DFT results

| formula | symmetry | system | functional | remark | result |
|---|---|---|---|---|---|
| monoclinic hafnium oxide | - | Si-Nb pair (Si_Hf–Nb_Hf), most stable configuration of each charge state | HSE06 | the supercell may bias an open shell's anisotropy; not checked against measurements | biaxial strain coefficient of the formation energy ((001) plane, tensile strain positive) in charge state -1, Fermi energy at the valence-band maximum 212 meV/%; strain derivative of the defect formation energy under uniaxial tension along [100], charge state -1, Fermi level at the VBM 1 meV/% |
| α-quartz silica | P3221 | Mg-Ga pair (Mg_Si–Ga_Si), most stable configuration of each charge state | r²SCAN | the supercell may bias an open shell's anisotropy; not checked against measurements | strain derivative of the formation energy in charge state 0 under tensile biaxial strain in the (001) plane -61 meV/%; dE_f/dε for uniaxial stress ∥ [100] (ε > 0 in tension, q = 0, min. over orientations) -47 meV/%; dE_f/dε for uniaxial stress ∥ [100] (ε > 0 in tension, q = 0, max. over orientations) -2 meV/% |